Calculations on vacancy-assisted Nb migration in Re in P63/mmc (on Re's site, paired with a vacancy of Re) with PBEsol on r2SCAN geometries (remark: the same calculation in r2SCAN missed its lab check on differences between solutes) yield an activation energy of diffusion with equilibrium vacancies of 4.91 eV and an extrinsic diffusion activation energy (fixed vacancy concentration) of 1.42 eV.